zinc-blende GeSi [F-43m], Au on Si's site, ordered model, charge -1, no free-carrier scattering, 1e20 defects/cm³; r²SCAN + T-matrix and Boltzmann transport (remark: this method missed its lab check on dopants that give free carriers; rough, as its electronic state depends on the k-points; the real, disordered material conducts heat much less well; sensitive to a small gap between the defect's levels); lattice thermal conductivity at 300 K (free paths limited by boundaries to 20 nm) 6.60 W/(m K); lattice thermal conductivity at 300 K (free paths limited by boundaries to 100 nm) 11.5 W/(m K); lattice thermal conductivity at 300 K (free paths limited by boundaries to 1000 nm) 16.1 W/(m K)
gaseous NbS, name: niobium monosulfide; binary-encounter-Bethe (BEB) theory on Hartree-Fock orbitals with an ωB97M-V threshold (remark: not checked against measurements; Hartree-Fock's electronic state may differ from DFT's); peak total electron-impact ionization cross section 10.6 Å²; electron energy at the peak of the ionization cross section 54 eV
amorphous Y2O3 on amorphous SiO2, O atom (bonded to 5 Y at 2.17 to 2.79 Å; 5.0 Å into the amorphous Y2O3 from the interface) in a stack; r²SCAN ΔSCF on HSE06 geometries (remark: atoms' shifts narrowly missed their lab check; one small model of the interface); core-level O 1s binding-energy shift (relative to the mean line inside the amorphous Y2O3) 0.29 eV
Ta(NMe2)5 adsorbed on TiN(111), with a full layer of NH in the places of the next N, coverage 0.68 per nm², intact; vdW-DF2 (remark: not checked against measurements; an idealized termination); adsorption energy (negative if bound) -0.76 eV
Si(111), with one OH on each top Si atom, reaction O-H* + HfCl4 → O-HfCl3* + HCl (first ligand exchange), 1.15 nm² cell; rev-vdW-DF2//r²SCAN+rVV10 (remark: r2SCAN+rVV10 missed its lab check on barriers; the saddle covers only part of the step); activation barrier (from the adsorbed state) 0.29 eV; transition-state energy (relative to the separated reactants) -0.68 eV; reverse barrier (from an intermediate) 0.39 eV; overall barrier (largest rise from any state to a later one, desorption included) 0.29 eV
adsorbed Rh cluster of 3 atoms on alpha-cristobalite SiO2 (101) having 4.9 Si-CH3 terminations per nm², lowest form found, unreacted with the surface; r²SCAN+rVV10 (remark: this method missed its lab check; an atom lies within the surface; rests on an intact structure that is metastable against reacting with the surface); binding energy per atom against isolated adatoms (positive if bound) 0.78 eV; energy to detach one atom as an isolated adatom 1.63 eV
clean molybdenum (110) surface, reaction Mo(CO)6 → Mo(CO)5* + CO* at a full inhibitor layer of bis(dimethylamino)dimethylsilane (bound by SiMe2(NMe2)2 → SiC6H17N2* + ½ H2; 2.0 per nm²), 1.54 nm² cell, gas at 10 Pa; transition-state theory on optB88-vdW//r²SCAN+rVV10 (remark: not checked against measurements; from a constrained structure, not a true saddle; the inhibitors move aside, over an unknown barrier; the top may be a constrained point on the way into the layer; with estimated vibrations); Arrhenius activation energy of the reaction from the adsorbed state (250 °C) 0.78 eV; log10 of the rate constant of the reaction from the adsorbed state in s⁻¹ (250 °C) 3.2; log10 of the reverse rate constant in s⁻¹ (250 °C) -14.2; log10 of the reaction probability per collision (250 °C) -7.9
β-Ga2O3 [No. 12], point defect Cl_i, in the growth that favours it most, with chemical potentials relative to the elements of -1.2 eV for Cl; r²SCAN with HSE06 band edges (remark: a lower state may be missing; not checked against measurements); formation energy with Fermi level at valence band top (charge +1) 3.03 eV; formation energy with Fermi level at valence band top (charge 0) 6.15 eV; formation energy with Fermi level at valence band top (charge -1) 8.61 eV; formation energy with Fermi level in mid gap 5.12 eV
gas-phase dissociation MoCp(allyl)(CO)2⁻ (rearranged) → MoCp(CO)2⁻ + allyl; ωB97M-V//ωB97X-D3(BJ) (remark: not checked against measurements); dissociation energy at 0 K 2.16 eV
the gas-phase reaction GaCl2I → GaClI + Cl; CCSD(T)//PBE0-D3(BJ) (remark: not checked against measurements); bond dissociation enthalpy at 298 K 394.1 kJ/mol
reaction SiH2N(CH3)2* → SiHN(CH3)2* + H* on Ru/Si-terminated CsCl-type RuSi(110); RPBE//rev-vdW-DF2 (remark: not checked against measurements); reaction energy (each species adsorbed separately) 0.18 eV
formation of SiCl* and an adsorbed bromine atom from SiBrCl* on silicon-terminated C49-type TiSi2(021) (Miller indices for a < c < b); rev-vdW-DF2 (remark: this method missed its lab check; the surface itself rearranges; no saddle, as the path falls straight to the products); energy of the proposed path's top above the adsorbed reactant 0.08 eV
slab model of the monoclinic ZrO2 (111) surface (P21/c, free-standing, 5 cation layers), with 2 H2O taken up on each face per 49 Å² cell; LDA on r²SCAN+rVV10 geometries (remark: the same calculation in r2SCAN+rVV10 missed its lab check); surface energy (mean of both faces, relative to the crystal and free H2O at 0 K) 0.2 J/m²; energy change from the bare film (per H2O taken up, negative if favorable) -1.975 eV
gas-phase dissociative electron attachment e⁻ + SiMe(CF3) → SiMe + CF3⁻; ωB97M-V//ωB97X-D3(BJ) (remark: not checked against measurements); thermochemical threshold energy at 0 K 1.43 eV
the reaction TaI* + H* → Ta* + HI* on Si-terminated TaSi2(10-12); rev-vdW-DF2 (remark: this method puts whole depositions too far uphill); reaction energy (each species adsorbed separately) 2.66 eV
short-circuited metal-insulator-metal stack (metal: Pt(111), insulator: wurtzite Al0.67Sc0.33N(0001)), 8 cation planes thick, ordered alloy with zigzag chains of the rarer cation, fcc Pt strained to fit the film, abrupt single-domain model, with 1/3 N removed and 1/3 O added for each outermost cation at its top interface, polarized toward the top interface, planes counted from the interface that the polarization points away from; r²SCAN+rVV10 (remark: not checked against measurements); out-of-plane polar cation-anion offset in cation plane 1 0.43 Å; out-of-plane polar cation-anion offset in cation plane 2 0.50 Å; out-of-plane polar cation-anion offset in cation plane 3 0.49 Å; out-of-plane polar cation-anion offset in cation plane 4 0.49 Å; out-of-plane polar cation-anion offset in cation plane 5 0.49 Å; out-of-plane polar cation-anion offset in cation plane 6 0.49 Å
anatase O2Ti, point defect V_Ti, charge 0, spin 1, about C1 symmetry; r²SCAN on HSE06 geometries (remark: such values missed their lab check; the state is in doubt; not corrected for spin contamination; values under 150 MHz may be the supercell's); zero-field splitting D (spin-spin part only) 56181 MHz; size of the zero-field splitting E (spin-spin part only) 116 MHz
ScAl [Pm-3m], interstitial Cl, under 1 bar of Cl2, if no compound forms; RPBE on rescaled r²SCAN geometries (remark: not checked against measurements); log10 of the solubility in Cl atoms per host atom (100 °C) -22.2; log10 of the solubility in Cl atoms per host atom (400 °C) -14.3; log10 of the solubility in Cl atoms per host atom (800 °C) -10.6
amorphous 1:1:4 indium-gallium-zinc oxide, Zn atom (neighbours O at 2.07, 2.10, 2.13 and 2.27 Å; H at 1.67 Å; nearest metal In at 2.80 Å; 1.67 Å from the defect) at an O vacancy holding one H (charge -1; as H on metal; the missing O was bonded to 1 In and 3 Zn; nearest metals Ga at 1.5 Å, In at 1.8 Å, Zn at 2.5 Å, Zn at 2.6 Å and Zn at 3.3 Å); r²SCAN ΔSCF (remark: not checked against measurements; a learned potential made the glass; metals trap two of the electrons, and in HSE06 such forms are almost never as stable as charge +1; without the cell's charged background, about 0.2 eV higher per unit of positive charge); core-level Zn 2p binding-energy shift (relative to its element's mean in the defect-free film) 0.35 eV
bare Ru(0001), dicarbonyl(cyclopentadienyl)(ethyl)ruthenium adsorbed on a full inhibitor layer of (dimethylamino)trimethylsilane (bound by SiMe3(NMe2) → SiC5H14N* + ½ H2; 1.9 per nm²), 1.57 nm² cell; transition-state theory on optB88-vdW//r²SCAN+rVV10 (remark: not checked against measurements; with estimated vibrations); log10 of the rate constant of molecular desorption in s⁻¹ (150 °C) 11.4; log10 of the rate constant of molecular desorption in s⁻¹ (250 °C) 12.6
low-density a-InGaZnO4 model with ρ = 4.75 g·cm⁻³, O atom (bonded to 2 In and 1 Zn; 2.93 Å from the defect) at interstitial H (charge +1; as a hydroxyl; nearest metals In at 2.5 Å, In at 2.5 Å, Zn at 2.6 Å, In at 2.7 Å and In at 2.7 Å); HSE06 on r²SCAN geometries (remark: such values missed their lab check; a learned potential made the glass); quadrupole coupling C_Q of ¹⁷O 5.15 MHz
H2* + Cl* → HCl* + H* on Al3Sc (111), mixed Al–Sc terminated surface; optB88-vdW//rev-vdW-DF2 (remark: the same calculation in rev-vdW-DF2 missed its lab check); activation barrier from the separately adsorbed reactants 1.40 eV
clean tungsten (110) surface, reaction MoO2Cl2 → MoO2Cl2* (between the inhibitors) at a full inhibitor layer of acetylacetone (enol) (bound by Hacac → C5H7O2* + ½ H2; 2.7 per nm²), 1.48 nm² cell; rev-vdW-DF2//r²SCAN+rVV10 (remark: not checked against measurements); reaction energy (from the separated reactants to the adsorbed products) -2.45 eV
formation of RhH(CH2CHCH2)(SiHCl2)(CO) from Rh(CH2CHCH2)(CO) and SiH2Cl2 by gas-phase oxidative addition; ωB97X-D3(BJ) (remark: the bond is only partly broken in the product); Hirshfeld charge on the Rh in the product 0.20 e
hexagonal GaN, O_N-V_Ga, charge 0, spin 1, about Cs symmetry, nucleus: Ga with 4 N at 1.88 to 1.99 Å, 4.68 Å from the atom with the most spin; DD-PBE0 on HSE06 geometries (remark: the ground state is unsure); quadrupole coupling eQVzz/h of ⁶⁹Ga -23.4 MHz; net spin on the atom (in its Voronoi cell) 0.001 electrons
gas-phase reaction SnMe3Br → SnMe3 + Br; a collision-limit estimate on CCSD(T)//PBE0-D3(BJ) (remark: not checked against measurements); log10 of an upper bound on the high-pressure rate constant in s⁻¹ (200 °C) -23.1; log10 of an upper bound on the high-pressure rate constant in s⁻¹ (300 °C) -16.2; log10 of an upper bound on the high-pressure rate constant in s⁻¹ (400 °C) -11.3
bare GaAs(110), removal of one surface atom as Ga(g), 1.35 nm² cell; RPBE//r²SCAN+rVV10 (remark: not checked against measurements; an upper bound); removal energy (at the easiest site found, with any ligands taken from the surface) 3.89 eV
[In(H2O)6]³⁺(aq) + C5H10NO2S⁻(aq) ⇌ [In(C5H10NO2S)(H2O)4]²⁺(aq) + 2 H2O, ligand, in any protonation state: L-methioninate; PBE0-D3(BJ)/SMD//B3LYP-D4 with 12 explicit outer waters (remark: the same calculation in ωB97M-V/SMD missed its lab check; the method's mean absolute error on like measurements is 2.2 log units); log10 of the binding constant at 25 °C 8.0
asymmetric 28° (-5 5 -6)/(-1 1 -4) boundary in a θ-CuAl2 bicrystal; LAK + Landauer transport (remark: the same calculation in r2SCAN missed its lab check on pure metals' clean boundaries); specific resistance 1.27 fΩ m²; mean electron reflection probability (incident from the (-5 5 -6) grain) 54.2 %; mean electron reflection probability (incident from the (-1 1 -4) grain) 57.6 %; Landauer conductance per area 0.4409 ×10¹⁵ S/m²
tungstenite (S2W) [No. 194], point defect As_S; DD-RSH-CAM (remark: this method missed its lab check); highest stable charge 0.00 e; lowest stable charge -1 e
Cu [No. 225], pair of substitutional manganese (replacing copper) and interstitial carbon atoms, 108-site supercell, 3.08 Å apart, sharing 3 host neighbours, C beside 6 Cu; DFT-r2SCAN; change in the relaxation volume on pairing -0.1 Å³; largest displacement of a host atom 0.15 Å; Bader charge of Mn 0.74 e; shortest Mn-Cu distance 2.55 Å; displacement of Mn off the lattice site 0.02 Å; Bader charge of C -0.94 e
RhSi [Pnma], randomly placed Si atoms on Rh sites, 3.0 per 100 lattice sites, or 6% of the Rh sites; LDA on PBEsol geometries (remark: a cell changed shape, which a film might not allow); density of states at the Fermi level 0.25 states/(eV atom)